Calculated properties

According to DFT-LDA, rhombohedral KRhF6 in No. 148 has a density of states within about 0.2 eV of the Fermi energy of 0.811 states/eV per atom, a spin polarization around the Fermi energy of -99.78 % and a highest spin moment of any atom of 1.173 μB.
According to HSE06 hybrid DFT, tetragonal WMo2Al in No. 131 has a density of states within about 0.2 eV of the Fermi energy of 0.361 states/eV per atom.
At the HSE06 hybrid DFT level, tetragonal CaSc2AlO in No. 123 shows a density of states within about 0.2 eV of the Fermi energy of 0.404 states/eV per atom, a G_Hill of 61.52 GPa, an isotropic Young's modulus in the Voigt–Reuss–Hill (VRH) scheme of 149.4 GPa, an elastic stiffness coefficient c11 of 155.9 GPa, an elastic stiffness coefficient c12 of 79.69 GPa and an elastic stiffness coefficient c13 of 37.10 GPa.
At the DFT (PBEsol) level, tetragonal AuInGeO4 in No. 82 (on the lattice of AgInGeO4) shows a density of states within about 0.2 eV of the Fermi energy of 0.430 states/eV per atom.
At the SOGGA level, SnSi3C2Ge2 in Pmm2 shows a density of states within about 0.2 eV of the Fermi energy of 0.286 states/eV per atom.
According to r2SCAN meta-GGA, orthorhombic CaYCu2Ga4 in No. 38 has a density of states within about 0.2 eV of the Fermi energy of 0.268 states/eV per atom.
At the DFT-LDA level, monoclinic Ta5Mo in No. 12 (on the lattice of V5Mo) shows a density of states within about 0.2 eV of the Fermi energy of 0.831 states/eV per atom.
According to r²SCAN+D3(BJ), monoclinic ZrMoS4 in No. 8 has a density of states within about 0.2 eV of the Fermi energy of 0.542 states/eV per atom.